Simulation summary

Cs2SbOF5 (I4mm), (100) surface, 9.5 Å film by HSE → E_vac − E_VBM 7.14 eV